{"formula": "MgSi2B12", "sg": "Pnma, no. 62", "case": "hole carriers", "xc": "r2SCAN+SOC", "Seebeck coefficient (1e+18 cm⁻³ doping, 900 K) [μV K⁻¹]": 736, "Seebeck coefficient (1e+19 cm⁻³ doping, 900 K) [μV K⁻¹]": 537, "Seebeck coefficient (1e+20 cm⁻³ doping, 900 K) [μV K⁻¹]": 339, "Seebeck coefficient (1e+21 cm⁻³ doping, 900 K) [μV K⁻¹]": 144}
{"formula": "yttrium orthoscandate", "sg": "P6_3/mmc, no. 194", "case": "electrons in the conduction band", "xc": "HSE06+SOC", "Seebeck coefficient (1e+18 cm⁻³ doping, 900 K) [μV K⁻¹]": -726, "Seebeck coefficient (1e+19 cm⁻³ doping, 900 K) [μV K⁻¹]": -528, "Seebeck coefficient (1e+20 cm⁻³ doping, 900 K) [μV K⁻¹]": -330, "Seebeck coefficient (1e+21 cm⁻³ doping, 900 K) [μV K⁻¹]": -135}
{"formula": "YAgSn2Se4", "sg": "P2/m, no. 10", "case": "hole carriers", "xc": "HSE06+SOC", "Seebeck coefficient (1e+18 cm⁻³ doping, 900 K) [μV K⁻¹]": 498, "Seebeck coefficient (1e+19 cm⁻³ doping, 900 K) [μV K⁻¹]": 477, "Seebeck coefficient (1e+20 cm⁻³ doping, 900 K) [μV K⁻¹]": 284, "Seebeck coefficient (1e+21 cm⁻³ doping, 900 K) [μV K⁻¹]": 106}
{"formula": "Lu(SeO3)F", "sg": "P2_1/m, no. 11", "case": "hole carriers", "xc": "HSE06+SOC", "Seebeck coefficient (1e+18 cm⁻³ doping, 900 K) [μV K⁻¹]": 791, "Seebeck coefficient (1e+19 cm⁻³ doping, 900 K) [μV K⁻¹]": 592, "Seebeck coefficient (1e+20 cm⁻³ doping, 900 K) [μV K⁻¹]": 394, "Seebeck coefficient (1e+21 cm⁻³ doping, 900 K) [μV K⁻¹]": 197}
{"formula": "Sc2TeO6", "sg": "P321", "case": "electrons", "xc": "HSE06+SOC", "Seebeck coefficient (1e+18 cm⁻³ doping, 900 K) [μV K⁻¹]": -631, "Seebeck coefficient (1e+19 cm⁻³ doping, 900 K) [μV K⁻¹]": -433, "Seebeck coefficient (1e+20 cm⁻³ doping, 900 K) [μV K⁻¹]": -242, "Seebeck coefficient (1e+21 cm⁻³ doping, 900 K) [μV K⁻¹]": -92}
{"formula": "YSc(AsO4)2", "sg": "I-4m2, no. 119", "case": "hole carriers", "xc": "HSE06+SOC", "Seebeck coefficient (1e+18 cm⁻³ doping, 900 K) [μV K⁻¹]": 867, "Seebeck coefficient (1e+19 cm⁻³ doping, 900 K) [μV K⁻¹]": 669, "Seebeck coefficient (1e+20 cm⁻³ doping, 900 K) [μV K⁻¹]": 471, "Seebeck coefficient (1e+21 cm⁻³ doping, 900 K) [μV K⁻¹]": 275}
{"formula": "Cu4HfTe4", "sg": "I-42m", "case": "electrons", "xc": "HSE06+SOC", "Seebeck coefficient (1e+18 cm⁻³ doping, 900 K) [μV K⁻¹]": -711, "Seebeck coefficient (1e+19 cm⁻³ doping, 900 K) [μV K⁻¹]": -513, "Seebeck coefficient (1e+20 cm⁻³ doping, 900 K) [μV K⁻¹]": -317, "Seebeck coefficient (1e+21 cm⁻³ doping, 900 K) [μV K⁻¹]": -136}
{"formula": "Ag2BeSnSe4", "sg": "I-4, no. 82", "case": "hole carriers", "xc": "HSE06+SOC", "Seebeck coefficient (1e+18 cm⁻³ doping, 900 K) [μV K⁻¹]": 718, "Seebeck coefficient (1e+19 cm⁻³ doping, 900 K) [μV K⁻¹]": 520, "Seebeck coefficient (1e+20 cm⁻³ doping, 900 K) [μV K⁻¹]": 327, "Seebeck coefficient (1e+21 cm⁻³ doping, 900 K) [μV K⁻¹]": 159}
{"formula": "ordered Mg0.4Hg0.2Zn0.4Se", "sg": "I-4m2, no. 119", "case": "electrons in the conduction band", "xc": "r2SCAN+SOC", "Seebeck coefficient (1e+18 cm⁻³ doping, 900 K) [μV K⁻¹]": -407, "Seebeck coefficient (1e+19 cm⁻³ doping, 900 K) [μV K⁻¹]": -217, "Seebeck coefficient (1e+20 cm⁻³ doping, 900 K) [μV K⁻¹]": -74}
{"formula": "15R-SiC", "sg": "R3m", "case": "electrons", "xc": "r2SCAN+SOC", "Seebeck coefficient (1e+18 cm⁻³ doping, 900 K) [μV K⁻¹]": -615, "Seebeck coefficient (1e+19 cm⁻³ doping, 900 K) [μV K⁻¹]": -417, "Seebeck coefficient (1e+21 cm⁻³ doping, 900 K) [μV K⁻¹]": -79}
{"formula": "perovskite calcium hafnium oxide", "case": "electrons in the conduction band", "xc": "HSE06+SOC", "Seebeck coefficient (1e+18 cm⁻³ doping, 900 K) [μV K⁻¹]": -697, "Seebeck coefficient (1e+19 cm⁻³ doping, 900 K) [μV K⁻¹]": -500, "Seebeck coefficient (1e+20 cm⁻³ doping, 900 K) [μV K⁻¹]": -309, "Seebeck coefficient (1e+21 cm⁻³ doping, 900 K) [μV K⁻¹]": -153}
{"formula": "cesium tetrafluoroaurate(III)", "sg": "Immm, no. 71", "case": "hole carriers", "xc": "r2SCAN+SOC", "Seebeck coefficient (1e+18 cm⁻³ doping, 900 K) [μV K⁻¹]": 778, "Seebeck coefficient (1e+19 cm⁻³ doping, 900 K) [μV K⁻¹]": 580, "Seebeck coefficient (1e+20 cm⁻³ doping, 900 K) [μV K⁻¹]": 381, "Seebeck coefficient (1e+21 cm⁻³ doping, 900 K) [μV K⁻¹]": 180}
{"formula": "Ag2BeSiTe4", "sg": "I-4, no. 82", "case": "hole carriers", "xc": "HSE06+SOC", "Seebeck coefficient (1e+18 cm⁻³ doping, 900 K) [μV K⁻¹]": 605, "Seebeck coefficient (1e+19 cm⁻³ doping, 900 K) [μV K⁻¹]": 410, "Seebeck coefficient (1e+20 cm⁻³ doping, 900 K) [μV K⁻¹]": 233, "Seebeck coefficient (1e+21 cm⁻³ doping, 900 K) [μV K⁻¹]": 100}
{"formula": "strontium fluorotitanate", "sg": "Fm-3m, no. 225", "case": "hole carriers", "xc": "r2SCAN+SOC", "remark": "The holes are so heavy that they may hop rather than move in bands, which the calculation assumes", "Seebeck coefficient (1e+18 cm⁻³ doping, 900 K) [μV K⁻¹]": 913, "Seebeck coefficient (1e+19 cm⁻³ doping, 900 K) [μV K⁻¹]": 715, "Seebeck coefficient (1e+20 cm⁻³ doping, 900 K) [μV K⁻¹]": 516, "Seebeck coefficient (1e+21 cm⁻³ doping, 900 K) [μV K⁻¹]": 317}
{"formula": "α-quartz SiO2", "sg": "P3221", "case": "holes", "xc": "r2SCAN+SOC", "Seebeck coefficient (1e+18 cm⁻³ doping, 900 K) [μV K⁻¹]": 882, "Seebeck coefficient (1e+19 cm⁻³ doping, 900 K) [μV K⁻¹]": 684, "Seebeck coefficient (1e+20 cm⁻³ doping, 900 K) [μV K⁻¹]": 486, "Seebeck coefficient (1e+21 cm⁻³ doping, 900 K) [μV K⁻¹]": 286}
{"formula": "ordered Ga0.5Al0.5Te", "sg": "P-6m2, no. 187", "case": "electrons in the conduction band", "xc": "HSE06+SOC", "Seebeck coefficient (1e+18 cm⁻³ doping, 900 K) [μV K⁻¹]": -620, "Seebeck coefficient (1e+19 cm⁻³ doping, 900 K) [μV K⁻¹]": -430, "Seebeck coefficient (1e+20 cm⁻³ doping, 900 K) [μV K⁻¹]": -238, "Seebeck coefficient (1e+21 cm⁻³ doping, 900 K) [μV K⁻¹]": -100}
{"formula": "Ta3O6N", "sg": "Cm", "case": "electrons", "xc": "HSE06+SOC", "Seebeck coefficient (1e+18 cm⁻³ doping, 900 K) [μV K⁻¹]": -626, "Seebeck coefficient (1e+19 cm⁻³ doping, 900 K) [μV K⁻¹]": -428, "Seebeck coefficient (1e+20 cm⁻³ doping, 900 K) [μV K⁻¹]": -232, "Seebeck coefficient (1e+21 cm⁻³ doping, 900 K) [μV K⁻¹]": -54}
{"formula": "potassium trivanadate", "sg": "P2_1/m, no. 11", "case": "hole carriers", "xc": "r2SCAN+SOC", "remark": "The holes are so heavy that they may hop rather than move in bands, which the calculation assumes", "Seebeck coefficient (1e+18 cm⁻³ doping, 900 K) [μV K⁻¹]": 839, "Seebeck coefficient (1e+19 cm⁻³ doping, 900 K) [μV K⁻¹]": 641, "Seebeck coefficient (1e+20 cm⁻³ doping, 900 K) [μV K⁻¹]": 443, "Seebeck coefficient (1e+21 cm⁻³ doping, 900 K) [μV K⁻¹]": 245}
{"formula": "Cu2ZnTiS4", "sg": "I-42m, no. 121", "case": "electrons in the conduction band", "xc": "HSE06+SOC", "Seebeck coefficient (1e+18 cm⁻³ doping, 900 K) [μV K⁻¹]": -715, "Seebeck coefficient (1e+19 cm⁻³ doping, 900 K) [μV K⁻¹]": -517, "Seebeck coefficient (1e+20 cm⁻³ doping, 900 K) [μV K⁻¹]": -321, "Seebeck coefficient (1e+21 cm⁻³ doping, 900 K) [μV K⁻¹]": -142}
{"formula": "La6MgGe2S14", "sg": "P3, no. 143", "case": "hole carriers", "xc": "HSE06+SOC", "Seebeck coefficient (1e+18 cm⁻³ doping, 900 K) [μV K⁻¹]": 658, "Seebeck coefficient (1e+19 cm⁻³ doping, 900 K) [μV K⁻¹]": 461, "Seebeck coefficient (1e+20 cm⁻³ doping, 900 K) [μV K⁻¹]": 269, "Seebeck coefficient (1e+21 cm⁻³ doping, 900 K) [μV K⁻¹]": 108}
{"formula": "monoclinic WO3", "sg": "P21/c", "case": "holes", "xc": "HSE06+SOC", "Seebeck coefficient (1e+18 cm⁻³ doping, 900 K) [μV K⁻¹]": 860, "Seebeck coefficient (1e+19 cm⁻³ doping, 900 K) [μV K⁻¹]": 662, "Seebeck coefficient (1e+20 cm⁻³ doping, 900 K) [μV K⁻¹]": 463, "Seebeck coefficient (1e+21 cm⁻³ doping, 900 K) [μV K⁻¹]": 267}
{"formula": "Ca(BF4)2", "sg": "C2/m", "case": "holes", "xc": "HSE06+SOC", "remark": "The holes are so heavy that they may hop rather than move in bands, which the calculation assumes", "Seebeck coefficient (1e+18 cm⁻³ doping, 900 K) [μV K⁻¹]": 911, "Seebeck coefficient (1e+19 cm⁻³ doping, 900 K) [μV K⁻¹]": 713, "Seebeck coefficient (1e+20 cm⁻³ doping, 900 K) [μV K⁻¹]": 514, "Seebeck coefficient (1e+21 cm⁻³ doping, 900 K) [μV K⁻¹]": 316}
{"formula": "RhSiTe", "sg": "P2_1/c, no. 14", "case": "electrons in the conduction band", "xc": "HSE06+SOC", "Seebeck coefficient (1e+18 cm⁻³ doping, 900 K) [μV K⁻¹]": -428, "Seebeck coefficient (1e+19 cm⁻³ doping, 900 K) [μV K⁻¹]": -505, "Seebeck coefficient (1e+20 cm⁻³ doping, 900 K) [μV K⁻¹]": -323, "Seebeck coefficient (1e+21 cm⁻³ doping, 900 K) [μV K⁻¹]": -168}
{"formula": "IrPTe", "sg": "Pbca, no. 61", "case": "electrons in the conduction band", "xc": "HSE06+SOC", "Seebeck coefficient (1e+18 cm⁻³ doping, 900 K) [μV K⁻¹]": -632, "Seebeck coefficient (1e+19 cm⁻³ doping, 900 K) [μV K⁻¹]": -434, "Seebeck coefficient (1e+20 cm⁻³ doping, 900 K) [μV K⁻¹]": -244, "Seebeck coefficient (1e+21 cm⁻³ doping, 900 K) [μV K⁻¹]": -97}
{"formula": "NdSF", "sg": "P4/nmm", "case": "holes", "xc": "HSE06", "Seebeck coefficient (1e+18 cm⁻³ doping, 900 K) [μV K⁻¹]": 714, "Seebeck coefficient (1e+19 cm⁻³ doping, 900 K) [μV K⁻¹]": 516, "Seebeck coefficient (1e+20 cm⁻³ doping, 900 K) [μV K⁻¹]": 320, "Seebeck coefficient (1e+21 cm⁻³ doping, 900 K) [μV K⁻¹]": 148}
{"formula": "open-framework Si (Si24)", "sg": "Cmcm", "case": "holes", "xc": "HSE06+SOC", "Seebeck coefficient (1e+18 cm⁻³ doping, 900 K) [μV K⁻¹]": 517, "Seebeck coefficient (1e+19 cm⁻³ doping, 900 K) [μV K⁻¹]": 340, "Seebeck coefficient (1e+20 cm⁻³ doping, 900 K) [μV K⁻¹]": 156}
{"formula": "Ba2TiS4", "sg": "P2_1/m, no. 11", "case": "hole carriers", "xc": "HSE06+SOC", "Seebeck coefficient (1e+18 cm⁻³ doping, 900 K) [μV K⁻¹]": 741, "Seebeck coefficient (1e+19 cm⁻³ doping, 900 K) [μV K⁻¹]": 542, "Seebeck coefficient (1e+20 cm⁻³ doping, 900 K) [μV K⁻¹]": 344, "Seebeck coefficient (1e+21 cm⁻³ doping, 900 K) [μV K⁻¹]": 148}
{"formula": "TaVO5", "sg": "Pnma, no. 62", "case": "electrons in the conduction band", "xc": "r2SCAN+SOC", "Seebeck coefficient (1e+18 cm⁻³ doping, 900 K) [μV K⁻¹]": -645, "Seebeck coefficient (1e+19 cm⁻³ doping, 900 K) [μV K⁻¹]": -448, "Seebeck coefficient (1e+20 cm⁻³ doping, 900 K) [μV K⁻¹]": -257, "Seebeck coefficient (1e+21 cm⁻³ doping, 900 K) [μV K⁻¹]": -103}
{"formula": "Sr2H3I", "sg": "P-3m1, no. 164", "case": "electrons in the conduction band", "xc": "r2SCAN+SOC", "Seebeck coefficient (1e+18 cm⁻³ doping, 900 K) [μV K⁻¹]": -778, "Seebeck coefficient (1e+19 cm⁻³ doping, 900 K) [μV K⁻¹]": -580, "Seebeck coefficient (1e+20 cm⁻³ doping, 900 K) [μV K⁻¹]": -382, "Seebeck coefficient (1e+21 cm⁻³ doping, 900 K) [μV K⁻¹]": -190}
{"formula": "palladium thiophosphate", "sg": "P-3m1, no. 164", "case": "electrons in the conduction band", "xc": "r2SCAN+SOC", "Seebeck coefficient (1e+18 cm⁻³ doping, 900 K) [μV K⁻¹]": -753, "Seebeck coefficient (1e+19 cm⁻³ doping, 900 K) [μV K⁻¹]": -555, "Seebeck coefficient (1e+20 cm⁻³ doping, 900 K) [μV K⁻¹]": -358, "Seebeck coefficient (1e+21 cm⁻³ doping, 900 K) [μV K⁻¹]": -175}
{"formula": "ScAlF6", "sg": "Fm-3m", "case": "holes", "xc": "HSE06+SOC", "Seebeck coefficient (1e+18 cm⁻³ doping, 900 K) [μV K⁻¹]": 893, "Seebeck coefficient (1e+19 cm⁻³ doping, 900 K) [μV K⁻¹]": 695, "Seebeck coefficient (1e+20 cm⁻³ doping, 900 K) [μV K⁻¹]": 497, "Seebeck coefficient (1e+21 cm⁻³ doping, 900 K) [μV K⁻¹]": 298}
{"formula": "AgScV2O7", "sg": "C2", "case": "electrons", "xc": "HSE06+SOC", "Seebeck coefficient (1e+18 cm⁻³ doping, 900 K) [μV K⁻¹]": -811, "Seebeck coefficient (1e+19 cm⁻³ doping, 900 K) [μV K⁻¹]": -612, "Seebeck coefficient (1e+20 cm⁻³ doping, 900 K) [μV K⁻¹]": -414, "Seebeck coefficient (1e+21 cm⁻³ doping, 900 K) [μV K⁻¹]": -220}